Calculated properties

According to r2SCAN+rVV10, the arsenic dangling bond backed by two gallium atoms in the vicinity of the interface of Al₂O₃ with arsenic-terminated GaAs(001) (0.7 Å into the GaAs from interface 1, the upper As-terminated (001) face of GaAs against Al2O3, total charge 0, reaction: among the atoms of As-H + HF, a step that breaks As-H and F-H and forms As-As and H-H) (remark: one path at one site in one model; a more direct path may be much lower; a doubtful saddle; no saddle lies above both ends; not checked against measurements) has an energy of the transition state relative to the neutral passivated site alone and HF in the gas of -0.46 eV.

At the DD-PBE0 on HSE06 geometries level, Os on Hf's site in monoclinic HfO2 in P21/c (charge -3, spin 1/2, about C1 symmetry, nucleus: O with 1 Os at 2.08 Å and 3 Hf at 2.10 to 2.22 Å, 2.08 Å from the atom with the most spin) (remark: this charge is never the stable one) shows an isotropic ¹⁷O hyperfine coupling a of 1.11 MHz, an axial ¹⁷O hyperfine coupling b (A∥ = a + 2b) of -2.74 MHz, a quadrupole coupling eQVzz/h of ¹⁷O of -3.00 MHz and a net spin on the atom (in its Voronoi cell) of 0.009 electrons.